Ba2SeS (P4/mmm), +2.4% biaxial strain in the (001) plane; B3PW91; theoretical band-gap energy 3.4 eV
TlGaTe2 (thallium gallium ditelluride) (R-3m); PW91 (remark: doubtful); mean Fermi speed 5.965 10⁵ m/s